Within DFT (r2SCAN), a neutral Si vacancy (site 4 of 6) in SnGe3Si6 (Cm) (30-atom cell, from the pure elements) (remark: doubtful) is found to have a ΔEf of 3.00 eV.

Within DFT-PBEsol, the point defect Ge_Si in ZrCoSi (Pnma, #62) (doped with 12.5% germanium) is found to have a density of states N(E) averaged over approximately EF ± 0.4 eV of 0.710 states/eV per atom.

a Cs2SeCl6(110) slab (Fm-3m, #225) (10.9 Å thick film) was studied in HSE12s, where its CBM depth below vacuum equals 3.66 eV.

The neutral point defect Zr_Hf (site 2 of 2) in ordered Hf0.6Zr0.4S1.6Te0.4 (P-3m1, #164) (pure-element reservoirs, 45-atom supercell) was studied in rVV10, where its ΔEf equals -0.05 eV.

Within PET-MAD-S 1.6 (machine-learned potential), Y9Zn2Ga (Cmmm) is found to have a G_VRH of 27.47 GPa, an E_Hill of 68.91 GPa, a maximum zone-centre vibrational frequency of the computational cell of 164.1 cm^-1, an energy of mixing ΔE_mix (reference states: Y3Zn and Y3Ga, both in space group P4/mmm) of -6.497 meV atom⁻¹, a Poisson's ratio (Hill) of 0.254 and a vL (polycrystal) of 4.117 km s⁻¹.

A sheet of SiAsS (P-1) (4 layers) was studied in HLE17 (remark: doubtful: the cell may not be fully relaxed), where its calculated Eg (direct) equals 2.470 eV.

Within DFT (r2SCAN), a PdCrO4(110) slab (I41md, #109) (4.5 Å thick film) is found to have a magnetic moment of 0.00 μ_B/atom.

In substituting for Pb (next to 3 S and 3 Se) in Pb5S2Se2Te (Cm) (1 in 15) was studied in optPBE-vdW (remark: doubtful: it includes the strain energy of another functional's geometry), where its substitution energy equals 0.69 eV.

The neutral point defect Mo_Zr (site 2 of 4) in HfZr4MoN6 (Pm, #6) (pure-element reservoirs, 24-atom supercell) was studied in DFT-PBEsol, where its ΔEf equals 3.29 eV.

Within DFT (r2SCAN), the neutral point defect V_Ca in BaCaMgAu2 (I-4m2, #119) (25-atom supercell) is found to have an average nearest-neighbor outward relaxation at the defect site of -0.123 Å and a maximum atomic displacement in the host lattice of 0.331 Å.

Within HSEsol, an AuGaSe2(101) slab (P42/m, #84) (4.4 Å thick film) is found to have a VBM depth below vacuum of 6.16 eV.

The (11-20) surface of Ti4SbN2S (P-6m2) (6.4 Å film) was studied in DFT (r2SCAN), where its surface energy per unit area equals 1.56 J/m2.